Computed values

PBEsol gives a neutral Ga vacancy (site 1 of 8) in a sheet of Ga8Se5S3 (32-atom cell) a thickness between the outermost atoms of 5.085 Å, a mean outward relaxation of the nearest neighbours around the defect of -0.313 Å and a largest atomic shift in the host crystal of 1.360 Å. PBEsol predicts that YSc3InN5 (space group Imm2) has an effective mass of electrons of 0.27 m₀.